DFT results

single Ir adatom on Si(111), with one CH3 on each top Si atom, unreacted with the surface by r2SCAN+rVV10 (remark: this method missed its lab check; may include a change of the surface itself; an atom lies within the surface; rests on an intact structure that is metastable against reacting with the surface) => adatom adsorption energy vs. free atom, sign chosen so that positive means bound 3.72 eV
3C-silicon carbide (space group F$\bar{4}$3m, no. 216), hafnium on the carbon site (HfC), charge +2, Hf relaxed off the site, like an interstitial beside a vacancy, no free-carrier scattering, 1e20 defects/cm³ by HSE06 (partly with r2SCAN force constants) + T-matrix and Boltzmann transport (remark: the same calculation in r2SCAN missed its lab check on dopants that give free carriers; the defect's scattering is probably a little low; from a small supercell, whose images affect the defect strongly) => ⟨τ$_{ph}$-def⁻¹⟩ at 2 THz (IFC perturbation only) 0.56 ns⁻¹, ⟨τ$_{ph}$-def⁻¹⟩ at 3 THz (IFC perturbation only) 3.4 ns⁻¹, ⟨τ$_{ph}$-def⁻¹⟩ at 4 THz (IFC perturbation only) 15 ns⁻¹, ⟨τ$_{ph}$-def⁻¹⟩ at 6 THz (IFC perturbation only) 270 ns⁻¹, ⟨τ$_{ph}$-def⁻¹⟩ at 8 THz (IFC perturbation only) 230 ns⁻¹, ⟨τ$_{ph}$-def⁻¹⟩ at 12 THz (IFC perturbation only) 220 ns⁻¹
gas-phase reaction [NbF5]2 → 2 NbF5 by a collision-limit estimate on ωB97M(2)//PBE0-D3(BJ) (remark: not checked against measurements) => upper-bound log10 k(p→∞) at 200 °C, with k in s⁻¹ 7.7, upper-bound log10 k(p→∞) at 300 °C, with k in s⁻¹ 9.6, upper-bound log10 k(p→∞) at 400 °C, with k in s⁻¹ 10.9
Ru(0001) with its terrace covered by 4.0 F per nm², etch step *RuO + *F → RuOF(g) (the Ru is an adatom, and takes F from the terrace), 1.01 nm² cell by r2SCAN+rVV10 (remark: not checked against measurements; a structure isn't fully relaxed) => ΔE$_r$ for forming the adsorbed products, before they desorb 0.00 eV, ΔE$_{rxn}$ with the product adsorbed in its lowest-energy form found -0.57 eV
gaseous TaF5(AsH3)⁺, doublet, in loosely held pieces, cation of: (arsine)pentafluorotantalum by ωB97X-D3(BJ) => shortest Ta–F distance 1.837 angstrom, Ta–As distance 4.373 angstrom
Co native oxide surface model: wurtzite CoO(0001), 5.7 OH/nm², all bridging, tetrakis(dimethylamido)hafnium adsorbed on a full inhibitor layer of butanethiol (bound by BuSH + OH* → C4H9S* + H2O; 5.7 per nm²), 1.40 nm² cell by rev-vdW-DF2//r2SCAN+rVV10 (remark: not checked against measurements; this method nearly closes the oxide's gap) => E$_{ads}$ of the molecule (negative = bound) -0.50 eV
otherwise bare Si$_{0.5}$Ge$_{0.5}$(001)-2×1 surface, biaxially strained by −2.0% to match the in-plane lattice of Si, reaction SiH2CH3* → SiH2* + CH3* (decomposition of an adsorbed fragment; the group's CH3 moves to a surface Si atom that is three or more bonds from its site, and its Si atom bonds to a surface Ge atom that is two bonds from its site) at the two atoms of one dimer (Si-SiH2CH3 and Si-H), 2.36 nm² cell by HSE06-D3(BJ)//r2SCAN+rVV10 (remark: not checked against measurements; a state with two lone dangling bonds may have a lower, spin-polarized form; one random arrangement of the alloy) => reaction energy ΔE -0.16 eV
low quartz (silica), magnesium on the silicon site neighboring hydrogen in an interstitial position ($\mathrm{Mg_{Si}}$–$\mathrm{H_{i}}$), net spin 1 μB at charge +2 and 0 μB at charge +1 by DD-r2SCAN (remark: it has rearranged away from the named sites; the same atoms are lower as another defect; such values missed their lab check) => vertical luminescence energy for conduction-band electron capture, initial defect charge +2 6.58 eV, vertical photoionisation energy for electron release from charge state +1 10.03 eV, classical (Franck-Condon) emission energy for radiative hole capture at charge +1 0.55 eV, E$_{abs}$ for hole photoemission to the valence band from q = +2 (vertical) 4.00 eV
Ru_3 on clean TaC(100), lowest flat-lying form by r2SCAN+rVV10 => shortest Ru-Ru distance in the cluster 2.62 angstrom, shortest bond length to surface C 1.86 angstrom, cluster net charge from Bader analysis -0.99 e, sum of the Hirshfeld spin moments of the cluster atoms 0.0 μB, energy to detach the cluster from the support with its shape held frozen (positive if bound) 12.25 eV
H$_2$O* dissociation into OH* and H* on the Si-terminated (112) surface of tetragonal MoSi$_2$ with 12.1 preadsorbed O atoms per nm², 1.24 nm² cell by harmonic transition-state theory on r2SCAN+rVV10//rev-vdW-DF2 (remark: the same calculation in rev-vdW-DF2 missed its lab check on clean surfaces' barriers; the surface itself rearranges; the layer rearranges into a higher form than its reference, and a lower one may exist; the layer has a lower arrangement that the search missed; may include a further rebuilding of the surface) => log10(k$_{rev}$/s⁻¹) at 300 °C, per site at unit coverages -3.1
tetragonal (P42/nmc) Hf0.5Zr0.5O2 with Sc on 6.25% of the cation sites and compensating vacancies on 1.56% of the O sites, clamped to the polar phase's (111) plane at -2% biaxial strain, in its own lowest orientation, one quasi-random Hf15Zr15Sc2O63 cell by GGA-PBEsol (remark: the same calculation in r2SCAN+rVV10 missed its lab check; the tetragonal cell is distorted, and is tetragonal only on average) => orientationally averaged static dielectric constant, clamped cell 38.4, out-of-plane static permittivity at fixed strain, fourfold axis about 55° from the film normal 35.7, ε$_{min}$^S (static, smallest principal value) 19.9, intermediate principal static dielectric constant at constant strain 39.6, largest principal static relative permittivity ε^S 55.7
oxidative attack by aqueous peroxyacetic acid on the Ge–H bond of the Ge model cluster GeH(GeH$_3$)(OH)-H, 3 further explicit waters, etchant at 1 mol/L, one-step oxidation by r2SCAN-D4/SMD//B3LYP-D4 (remark: this method missed its lab check; B3LYP-D4 and ωB97M-V disagree, so the saddle may be misplaced; ωB97M-V's barriers for Ge and SiGe are far above those from measured etch rates) => ΔG‡ at 25 °C (maximum rise in G from the reactants or any prior minimum) 59.1 kJ/mol, log₁₀(k$_{TST}$/s⁻¹) per bond (25 °C, [etchant] = 1 M) 2.4
pair of neutral Kr and Sr atoms in vacuum, lowest electronic state found, relative to the separate atoms by scalar-relativistic ωB97M-V (remark: not checked against measurements) => interatomic potential energy U(r) at r = 0.7 Å 688.5 eV, interatomic potential energy U(r) at r = 0.8 Å 434.6 eV, interatomic potential energy U(r) at r = 0.9 Å 289.1 eV, interatomic potential energy U(r) at r = 1 Å 197.9 eV, interatomic potential energy U(r) at r = 1.1 Å 137.8 eV, interatomic potential energy U(r) at r = 1.2 Å 97.51 eV
Ni(OH) + Cl⁺ + 2e⁻ channel in the electron ionization of gas-phase NiCl(OH) by r2SCAN-D4//ωB97X-D3(BJ) (remark: not checked against measurements) => 0 K thermochemical limit for the reaction 17.50 eV
hydroxylated rutile SnO2(110), with 4.7 terminal OH and 4.7 bridging OH per nm², C atom (in C3H9Si; bonded to 3 H and Si; one of 3 alike) of the adsorbed product of the step O-H* + SiMe3(NMe2) → O-SiMe3* + HNMe2, coverage 0.78 per nm² by HSE06 ΔSCF on r2SCAN+rVV10 geometries (remark: its lab check passed, but had no case like this; the product may have lower forms) => C 1s binding energy (referenced to the vacuum level of the adsorbate-free surface, calibrated to one measured line) 288.97 eV
Hf2InC MAX phase (space group P63/mmc) by r2SCAN + Boltzmann transport with electron-phonon scattering (remark: this method missed its lab check on Hall coefficients for a constant mean free path; so anisotropic that a polycrystal's value can lie far from the mean) => ordinary R$_H$ (B ∥ a, B → 0, 295 K) -1.33 ×10⁻¹⁰ m³/C, R$_H$ (ordinary, B → 0, B ∥ c, T = 295 K, negative if electron-like) 1.95 ×10⁻¹⁰ m³/C, ordinary ⟨R$_H$⟩ (295 K, B → 0, orientation average) -0.238 ×10⁻¹⁰ m³/C, 295 K Hall mobility calculated from directional means (phonon scattering only) 1.9 cm2/V·s